Simulation summary

Zr<sub>3</sub>CN (space group R3c, no. 161), neutral V<sub>C</sub>, 30-atom supercell, elemental reference states / DFT-PBEsol / formation energy: 1.67 eV
ordered WSe<sub>1.5</sub>Te<sub>0.5</sub> (space group P3m1, no. 156), neutral Te<sub>W</sub> (next to 3 Se and 3 Te), 24-atom supercell, elemental reference states / rev-vdW-DF2 / formation energy: 3.81 eV
TlInS<sub>2</sub>-II, neutral V<sub>S</sub>, 28-atom supercell, elemental reference states / PET-OMAD-S (machine-learned potential) / formation energy: 2.23 eV
β-Li<sub>3</sub>N (space group P6<sub>3</sub>/mmc, no. 194), neutral Li<sub>N</sub>, supercell size: 24 atoms, chemical potential limit: Li-rich / MACE-MPA-0 (machine-learned potential) / formation energy: 4.86 eV